Within GGA-PBE, a neutral vacant Al site (site 1 of 2) in In₂AlAs₃ (space group P3m1) (48-atom supercell, elemental reference states) is found to have a formation energy of 3.58 eV.
Within PET-MAD-S 1.6 (machine-learned potential), ordered Sc₀.₆Al₀.₂In₀.₂N (space group Imm2) is found to have a volume of 11.0 Å³ per atom.
The (100) facet of ordered Al₀.₂Sc₀.₈N (space group I4/m) (13.9 Å thick) was studied in vdW-DF-C09, where its theoretical smallest direct gap equals 0.717 eV.
ordered Ge₀.₅SiSn₀.₅C (space group Cm) was studied in vdW-DF-C09 (remark: doubtful: it includes the strain energy of another functional's geometry), where its formation energy equals 0.33 eV per atom.
The (010) surface of TiTaMo2 (space group Imm2) (4.4 Å film) was studied in GGA-PBEsol, where its work function equals 4.50 eV.
Within GGA-PBEsol, Si at the Al position (site 1 of 2) in rhombohedral tetraaluminium tricarbide (1 out of 16) (remark: doubtful) is found to have a net spin moment of the cell of 0.098 μB and a largest spin moment on one atom of 0.003 μB.
A slab cut parallel to the (110) plane of CrCo (approximately 9 Å thick, {100} in cubic notation, with manganese replacing the outermost chromium) was studied in GGA-PBEsol (remark: doubtful), where its density of states within about 0.2 eV of the Fermi level equals 1.217 states/eV per atom, its spin polarisation near the Fermi level equals -16.99 % and its largest spin moment on one atom equals 2.927 μB.
A free-standing 2D crystal of MoSeTe (space group R3m) (layer count 2) was studied in PBE+D3(BJ) (remark: doubtful), where its electron affinity equals 3.41 eV.